5-atom molybdenum nucleus on the clean monoclinic HfO2(-111) surface, most stable configuration found, no reaction with the surface by DFT-PBEsol (remark: the same calculation in r2SCAN+rVV10 missed its lab check; rests on an intact structure that is metastable against reacting with the surface) => binding energy per atom against isolated adatoms (positive if bound) 3.23 eV